Calculated properties

formula	space group	case	method	remark	surface energy per unit area [J m⁻²]
tetragonal MoCrRu$_{4}$ZnAl (111)	No. 123	-	PBEsol	-	2.87
hexagonal Ti$_{5}$FeSb$_{3}$ (11-20)	No. 193	-	r2SCAN	-	1.33
tetragonal Cs$_{9}$TaAs$_{8}$I$_{6}$ (101)	No. 75	-	r2SCAN+rVV10	-	0.19
(1 1 2) tetragonal ScHg₂Sn surface	#139	-	r2SCAN+rVV10	-	0.77
Ga2O3	Cc	(010) surface	r2SCAN	-	1.20
cubic Bi$_{2}$Sn$_{3}$Te$_{3}$ (210)	No. 221	-	r2SCAN+rVV10	-	0.46
monoclinic Zr$_{4}$RuSi$_{4}$ (112)	No. 12	-	r2SCAN	-	1.87
V8WGe	I41/a	(110) surface	r2SCAN	-	2.63
HgSnGeAs2	Imma	(013) surface	r2SCAN+rVV10	-	0.56
tetragonal Li$_{2}$MnO$_{2}$ (111)	No. 122	-	r2SCAN	perhaps lowered by a distortion	0.53
hexagonal Mg$_{7}$Ga$_{4}$ (10-11)	No. 187	-	r2SCAN	-	0.73
orthorhombic Co$_{5}$Ga$_{6}$ (112)	No. 71	-	r2SCAN	-	1.63
CuPt-ordered InSb$_{0.5}$As$_{0.5}$ (11-26)	-	-	r2SCAN+rVV10	-	0.66
orthorhombic Mg$_{4}$Si$_{2}$O$_{7}$(OH)$_{2}$·H$_{2}$O (310)	No. 44	-	r2SCAN+rVV10	perhaps lowered by a distortion	1.01
hexagonal Zr$_{3}$Ta$_{2}$N$_{4}$ (10-12)	No. 194	-	PBEsol	-	2.48
orthorhombic ZnSn$_{2}$Sb$_{2}$ (001)	No. 74	-	r2SCAN+rVV10	-	0.54
orthorhombic Zr$_{2}$Rh$_{3}$Si$_{4}$ (111)	No. 64	-	r2SCAN	-	1.85
orthorhombic Hg$_{2}$PoTe (100)	No. 55	-	r2SCAN+rVV10	-	0.22
orthorhombic CrMnFeC (210)	No. 33	-	r2SCAN	-	2.29
monoclinic TaNb$_{2}$N$_{5}$ (110)	No. 12	-	r2SCAN	-	0.85
trigonal Mn$_{4}$SiB (0001)	No. 156	-	r2SCAN	-	1.32
monoclinic HfTi$_{2}$Mn$_{8}$Zn (110)	No. 8	-	r2SCAN	-	1.82
kesterite copper magnesium tin sulfide (213)	-	-	r2SCAN+rVV10	may be polar	0.72
Mn2WF7	C2	(111) surface	r2SCAN+U	-	0.53